Calculated properties

Formula & Space group & Functional & Result \\
\hline
PtAuIn & Pmc21 & DFT (r2SCAN) & imaginary part of the interband dielectric function at 3 eV 9.0; imaginary part of the interband dielectric function at 5 eV 6.6 \\
Sr$_3$Sn$_5$ & Cmcm & DFT (r2SCAN) & imaginary part of the interband dielectric function at 0.5 eV 27; imaginary part of the interband dielectric function at 0.75 eV 30; imaginary part of the interband dielectric function at 1 eV 22; imaginary part of the interband dielectric function at 1.25 eV 21; imaginary part of the interband dielectric function at 1.5 eV 21; imaginary part of the interband dielectric function at 2 eV 24 \\